Computed values

compound	space group	method	shear modulus [GPa]	Young's modulus [GPa]
Ti2MnSb3	P63/mmc	DFT (r2SCAN)	46	114
Mn3RuH	P4/mmm	DFT (r2SCAN)	64	165
hexagonal FeZnP$_{2}$	No. 194	DFT (r2SCAN)	42	109
tetragonal Ag$_{4}$WO$_{5}$	No. 90	DFT (r2SCAN)	24	64
CsMnP	P4/nmm	r2SCAN+rVV10	21	50
rhombohedral CaPbO$_{3}$	No. 161	r2SCAN+rVV10	51	135
rhombohedral Y$_{9}$Sb$_{7}$O$_{24}$	No. 146	DFT (r2SCAN)	27	71
Fe3GaAs2	R-3m	DFT (r2SCAN)	40	107
Au1 Cs4 Cu3 Se2 Te14	P1	r2SCAN+rVV10	11	28
orthorhombic BaZrSe$_{3}$	No. 62	r2SCAN+rVV10	28	72
monoclinic CeAgCl$_{6}$	No. 14	r2SCAN+U	9	23
CaCu2(BO3)2	I-42m	r2SCAN+U	33	89